Simulation summary

Al1 O2 Sn1 [P2$_{1}$/c] by r2SCAN+rVV10 → formation energy -2.28 eV/atom
Y2Cr2S5 [P21/m] by r2SCAN+rVV10 → formation energy -1.66 eV/atom